Calculated properties

| Compound | System | Theory | Remark | min E_seg vs. substitutional solute in bulk Al3Sc (E_seg < 0: segregation favored) [eV] |
|---|---|---|---|---|
| Si on a grain-boundary Sc site in L12 Al3Sc (Σ11 symmetric tilt, plane (113), axis [1-10]) | one solute atom per 1.11 nm² | GGA-PBEsol | not checked against measurements | -1.17 |